Simulation summary

## anatase (titanium dioxide)
DFT (r2SCAN) results
calculated Kane energy parameter of the lowest vertical band-to-band transition: 2.05 eV

## rhombohedral Al2MgTe4 [No. 166]
r²SCAN+rVV10 results
calculated Kane energy parameter of the lowest vertical band-to-band transition: 0.39 eV
calculated absorption onset relative to the band gap: 0.92 eV

## tetragonal MgNaSb [No. 129]
r²SCAN+rVV10 results
calculated Kane energy parameter of the lowest vertical band-to-band transition: 0.59 eV
calculated absorption onset relative to the band gap: 0.51 eV

## rhombohedral AlCdSSb [No. 160]
r²SCAN+rVV10 results
calculated Kane energy parameter of the lowest vertical band-to-band transition: 0.76 eV

## tetragonal CuGaGeTe4 [No. 82]
r²SCAN+rVV10 results
calculated Kane energy parameter of the lowest vertical band-to-band transition: 2.57 eV

## β-germanium disulfide [No. 14]
r²SCAN+rVV10 results
calculated Kane energy parameter of the lowest vertical band-to-band transition: 0.08 eV

## triclinic Ge3Hg3O17Si5 [No. 1]
DFT (r2SCAN) results
calculated Kane energy parameter of the lowest vertical band-to-band transition: 3.29 eV

## tetragonal C2FK3Pd [No. 123]
r²SCAN+rVV10 results
calculated Kane energy parameter of the lowest vertical band-to-band transition: 0.00 eV

## orthorhombic Br9PTe [No. 46]
r²SCAN+D4 results
calculated Kane energy parameter of the lowest vertical band-to-band transition: 0.01 eV

## orthorhombic silicon monotelluride [No. 36]
r²SCAN+rVV10 results
calculated Kane energy parameter of the lowest vertical band-to-band transition: 0.31 eV

## trigonal Sb2Se5Sn2 [No. 164]
r²SCAN+rVV10 results
calculated Kane energy parameter of the lowest vertical band-to-band transition: 0.37 eV
calculated absorption onset relative to the band gap: 0.25 eV

## hexagonal NNaSn [No. 186]
DFT (r2SCAN) results
calculated Kane energy parameter of the lowest vertical band-to-band transition: 2.54 eV
calculated absorption onset relative to the band gap: 0.43 eV

## GaAlSe2 [R3m]
r²SCAN+rVV10 results
calculated Kane energy parameter of the lowest vertical band-to-band transition: 2.69 eV

## triclinic P5S3Zn [No. 2], gap: HSE06, wavelength: 589, thickness: 500
r²SCAN+rVV10 results
calculated Kane energy parameter of the lowest vertical band-to-band transition: 1.57 eV

## trigonal AsKMoO6 [No. 149], gap: G0W0, wavelength: 589, thickness: 500
DFT (r2SCAN) results
calculated Kane energy parameter of the lowest vertical band-to-band transition: 0.01 eV

## CaMg2P2 [P-3m1]
DFT (r2SCAN) results
calculated Kane energy parameter of the lowest vertical band-to-band transition: 0.00 eV

## trigonal LiSbSe2 [No. 164]
r²SCAN+D4 results
calculated Kane energy parameter of the lowest vertical band-to-band transition: 0.69 eV
calculated absorption onset relative to the band gap: 0.43 eV

## rhombohedral AgAs3O12Ti2 [No. 167]
DFT (r2SCAN) results
calculated Kane energy parameter of the lowest vertical band-to-band transition: 0.01 eV

## ilmenite NaBiO3 [R-3]
DFT (r2SCAN) results
calculated Kane energy parameter of the lowest vertical band-to-band transition: 0.00 eV
calculated absorption onset relative to the band gap: 0.36 eV

## rhombohedral AsBrSr2 [No. 166]
DFT (r2SCAN) results
calculated Kane energy parameter of the lowest vertical band-to-band transition: 2.29 eV
calculated absorption onset relative to the band gap: 0.11 eV

## monoclinic Br2Cl4Si [No. 5]
r²SCAN+rVV10 results
calculated Kane energy parameter of the lowest vertical band-to-band transition: 2.58 eV

## orthorhombic Ca2Se4Si [No. 62]
r²SCAN+rVV10 results
calculated Kane energy parameter of the lowest vertical band-to-band transition: 0.07 eV

## trigonal AsBaHZn [No. 156]
DFT (r2SCAN) results
calculated Kane energy parameter of the lowest vertical band-to-band transition: 0.54 eV
calculated absorption onset relative to the band gap: 0.19 eV

## monoclinic BrCl2Pt [No. 12]
r²SCAN+rVV10 results
calculated Kane energy parameter of the lowest vertical band-to-band transition: 0.07 eV